According to HSE06, Lu on the Ru site in RuB$_{2}$ [Pmmn, no. 59] (1 of 8 replaced) has a substitution energy of 2.79 eV.
At the r²SCAN+SOC level, Zr on the Ta site (site 1 of 2) in SnTa$_{4}$C$_{2}$As [P$\bar{6}$m2, no. 187] (1 of 16 replaced) shows a substitution energy of -1.04 eV.
According to r²SCAN+SOC, Te on the As site in Nb$_{5}$TaAsP$_{5}$ [P1, no. 1] (1 of 4 replaced) (remark: doubtful: it includes the strain energy of another functional's geometry) has a substitution energy of 1.48 eV.
At the HSE06 level, Ag substituting for Pt in Mo5RuPtAl [Pmm2] (1 in 4) shows a substitution energy of 2.40 eV.